Computed values

| compound | symmetry | theory | E_f [eV atom⁻¹] |
|---|---|---|---|
| monoclinic CuMgInTe3 | Cm, #8 | HSE06 | -0.61 |
| triclinic AgCoPO4 | P-1, #2 | r²SCAN+U | -1.77 |
| cubic TaOs3 | Pm-3m, #221 | r2SCAN | -0.15 |
| rhombohedral NaAg2CuTe2 | R3m, #160 | r2SCAN | -0.31 |
| orthorhombic Sr2AgO3 | Immm, #71 | r²SCANh | -2.08 |
| monoclinic Zn3Mo2O9 | P21/m, #11 | HSE06 | -1.80 |
| tetragonal VAgAl | P4/nmm, #129 | r2SCAN | -0.17 |
| rhombohedral Sb8Te9 | R-3m, #166 | r²SCAN+rVV10 | -0.12 |